Calculated properties

[revPBE+D3(BJ)] Cs₂I₆PbSn (No. 83): hole mass (harmonic mean over directions) = 0.098 m_e